alpha-aluminium oxide [R-3c], Zr_Al-F_O, charge +1, spin 1/2, about C1 symmetry, nucleus: Al with 6 O at 1.83 to 1.98 Å, 3.56 Å from the atom with the most spin by DFT-HSE06 => e²qQ/h of ²⁷Al -3.12 MHz, η_EFG 0.62, spin density integrated over the atom's Voronoi cell 0.003 electrons, s-orbital spin population in the atom's PAW sphere 0.001 electrons, p-projected spin magnetization within the atom's PAW sphere 0.001 electrons, d-orbital spin population in the atom's PAW sphere 0.001 electrons
wurtzite aluminium nitride [P6_3mc], Ru_Al center, charge 0, spin 1/2, about C1 symmetry, nucleus: Al with 4 N at 1.88 to 1.89 Å, 3.15 Å from the atom with the most spin by DFT-HSE06 => e²qQ/h of ²⁷Al -1.71 MHz, η_EFG 0.20, spin density integrated over the atom's Voronoi cell 0.007 electrons, s-orbital spin population in the atom's PAW sphere 0.002 electrons, p-projected spin magnetization within the atom's PAW sphere 0.001 electrons, d-orbital spin population in the atom's PAW sphere 0.001 electrons